First-principles data

* ZrNi2Si2 (space group I4/mmm, tetragonal): PET-OMAD-S (machine-learned potential) Voigt–Reuss–Hill shear modulus 66.99 GPa, isotropic Young's modulus in the Voigt–Reuss–Hill (VRH) scheme 177.3 GPa, elastic stiffness c11 231.2 GPa, elastic stiffness c12 105.7 GPa, elastic stiffness c13 148.0 GPa, elastic stiffness c33 259.6 GPa